{"formula": "non-crystalline ZrSiO₄", "case": "one triplet O2 molecule, at one cell's bottleneck, in a ring of 2 Zr, 3 Si and 5 O atoms, centred 1.89 Å from the nearest atom of the undisturbed glass, closest contact O to O 2.21 Å", "xc": "r2SCAN+rVV10", "remark": "not checked against measurements; a learned potential made the glass; the search can miss sites where the gas takes an electron or reacts", "permeation barrier (highest point on the lowest-barrier path through the glass, relative to the free gas) [eV]": 2.05, "bottleneck energy of the easiest diffusion path through the glass, relative to the most stable site [eV]": 1.91, "ZPVE contribution to the permeation energy barrier [eV]": 0.05}
{"formula": "amorphous Y2Si2O7", "case": "one He atom, at one cell's bottleneck, in a ring of 3 Y, 3 Si and 6 O atoms, centred 1.92 Å from the nearest atom of the undisturbed glass, closest contact He to O 2.19 Å", "xc": "rev-vdW-DF2 on r2SCAN+rVV10 geometries", "remark": "not checked against measurements; a learned potential made the glass", "permeation barrier (highest point on the lowest-barrier path through the glass, relative to the free gas) [eV]": 0.88, "bottleneck energy of the easiest diffusion path through the glass, relative to the most stable site [eV]": 0.81}